Calculated properties

formula & symmetry & method & remark & energy relative to the Pmm2 structure [meV/atom] \\
\hline
tetragonal W2IrPt & I4/mmm, No. 139 & HSE06 & doubtful: it includes the strain energy of another functional's geometry & 46.05 \\